At the LDA level, OsHBr2Cl4 in C2/m (-1% biaxial strain in the (100) plane) shows a magnetic moment per atom of 0.4 μB/atom. According to r2SCAN, MnCuCs2I5Cl in Fmm2 (spins parallel) has a magnetic moment per atom of 0.4 μB/atom. At the rVV10 level, USb2 in P4/nmm shows a magnetic moment per atom of 0.0 μB/atom. According to LDA, Al6Fe5Mn in P4/mmm (+3.38% shear strain between [110] and [001]) has a magnetic moment per atom of 0.4 μB/atom. According to vdW-DF-C09, MnRu4Ge3 in I4/mmm has a magnetic moment per atom of 0.0 μB/atom. At the r2SCAN level, TiKSe2 in C2/c (on the lattice of RbTiSe2) shows a magnetic moment per atom of 0.2 μB/atom. At the r2SCAN level, AlFeO3 in R3c (remark: not the ground state) shows a magnetic moment per atom of 1.0 μB/atom. When AlFeO3 (orthorhombic, Pna21) is measured, the saturation moment per atom is 0.08 μB (powder, approximate, spontaneous magnetization per Fe). At the PBEsol level, CrRu5Si4 in P4/mmm (remark: not the ground state) shows a magnetic moment per atom of 0.2 μB/atom.